DFT results

r²SCAN predicts that Co<sub>7</sub>Ge (Cmcm, no. 63) has a mass density of 8.93 g/cm3, an E<sub>coh</sub> per atom of 4.58 eV per atom and a N(E<sub>F</sub>) of 0.751 per eV per atom.

r2SCAN+U, by a search for non-collinear orders gives KFePdF<sub>6</sub> (I4/mmm, no. 139) a total magnetization from a noncollinear calculation of 0.00 μB per formula unit.

r²SCAN predicts that Cs<sub>4</sub>VS<sub>5</sub> (C2/m, no. 12) has a mean atomic volume of 36.9 Å3/atom.

HSE predicts that YbMnSiO<sub>5</sub> (P-1, no. 2) has a computed smallest direct gap of 3.14 eV.

r2SCAN+rVV10 gives LaCu(CO3)2 (Pbcn) (no spin) a mean atomic volume of 12.2 Å3/atom.

r2SCAN+rVV10 gives AuSb<sub>2</sub>O<sub>6</sub> (P-1, no. 2) a mass density of 8.31 g/cm3, an E<sub>coh</sub> per atom of 4.09 eV per atom and a N(E<sub>F</sub>) of 0.114 per eV per atom.

r²SCAN gives Nb7Fe4Ge2 (C2/m) a mean atomic volume of 15.3 Å3/atom.

r²SCAN gives TiNbCrMnNi (Cm, no. 8) a mass density of 7.32 g/cm3, an energy relative to competing phases of 82 meV per atom, an E<sub>coh</sub> per atom of 4.59 eV per atom and a N(E<sub>F</sub>) of 0.80 per eV per atom.

r²SCAN gives InMo<sub>3</sub>N<sub>5</sub> (P-62m, no. 189) an E<sub>form</sub> of -0.38 eV per atom.

r²SCAN gives KFeO2 (Cc) a total magnetic moment per atom of 0.00 μ_B/atom.

r²SCAN predicts that CsRuO6Cl (#1) has an E<sub>form</sub> of -0.87 eV per atom.

r²SCAN predicts that ZnAl<sub>3</sub>O<sub>5</sub> (P6<sub>3</sub>mc, no. 186) has an E<sub>form</sub> of -2.65 eV per atom.